DFT results

elementary step cyclo[CH2CH2CH2CHCHCH]* → 1,3-CHD* + H* over Mo(110), chd: 1,3-cyclohexadiene
functional: optB88-vdW//rev-vdW-DF2
remark: not checked against measurements
reaction energy with each species adsorbed separately: -0.38 eV

amorphous SiO2 with 4.1 F per nm², reaction RuO4 → RuO4 (which only trades O with the surface, and is left with no bond to it), 1.45 nm² cell
functional: HSE06-D3(BJ)//r²SCAN+rVV10
remark: not checked against measurements; a product has no bond to the surface, and might desorb; one patch of a glass that a learned potential made; other bonds change too; the slab has a lower form
E(adsorbed products) − E(separated reactants): -0.37 eV

RuI* + * → Ru* + I* on Ru(0001), with * a surface site
functional: RPBE//rev-vdW-DF2
remark: this method puts whole depositions too far uphill; a pose with a barely broken bond is lower
reaction energy with each species adsorbed separately: -0.47 eV

OH-terminated amorphous HfO2 (6.7 OH nm⁻²), reaction PH2(tBu) → PH(tBu)* + H* (PH2(tBu) = (tert-butyl)phosphine), cell footprint 1.19 nm²
functional: rev-vdW-DF2//r²SCAN+rVV10
remark: not checked against measurements; one patch of a glass that a learned potential made
E(adsorbed products) − E(separated reactants): 0.84 eV

reaction W((CH3)3CN)2(N(CH3)2)2* → W((CH3)3CN)2(CH3NCH2)(N(CH3)2)* + H* on W(110)
functional: RPBE//rev-vdW-DF2
remark: this method puts whole depositions too far uphill
reaction energy with each species adsorbed separately: -1.03 eV

dissociation step CO(a) → C(a) + O(a) on Rh(111) with a pre-existing adlayer of 4.0 C atoms per nm², 1.01 nm² of surface per periodic cell
functional: optB88-vdW//rev-vdW-DF2
remark: not checked against measurements
reaction energy with each species adsorbed separately: 1.76 eV

reaction of adsorbed ZnF with adsorbed H to form adsorbed Zn and adsorbed HF on Ir(111)
functional: r²SCAN+rVV10//rev-vdW-DF2
remark: this method puts whole depositions too far uphill
reaction energy with each species adsorbed separately: 1.03 eV

reaction Co(iPr-dad)* → Co(CH3CH(CH3)NCHCHNC(CH3)CH3)* + H* on Al/Co-terminated CoAl(110), iPr-dad: 1,4-diisopropyl-1,4-diazabutadiene
functional: r²SCAN+rVV10//rev-vdW-DF2
remark: this method puts whole depositions too far uphill; the energy of spin polarization is rev-vdW-DF2's; the slab's lower magnetic state isn't used
reaction energy with each species adsorbed separately: -0.38 eV